Calculated properties

* rearranged OH-terminated amorphous InGaZnO4 with 3.4 OH/nm² replaced by Br, surface unit cell of 1.16 nm²: r2SCAN+rVV10 (remark: a rebuilt layer, which a real surface needn't reach; from a provisional projection; one patch of a glass that a learned potential made) initial-state average ICOHP of the back bonds to O left unbroken, for surface Ga that gains 1 added Br neighbours -5.78 eV, mean ICOHP of the intact Ga–O back bonds after modification, for surface Ga bonded to 1 added Br -5.91 eV